Formula & Symmetry & Theory & Formation energy [eV per atom] \\
\hline
ordered Zr$_{0.5}$Ti$_{0.5}$B$_{2}$ & Pmmm, No. 47 & DFT (r2SCAN) & -1.05 \\
ordered Hf$_{0.5}$Zr$_{0.5}$As$_{2}$ & P2$_{1}$/m, No. 11 & DFT (r2SCAN) & -0.90 \\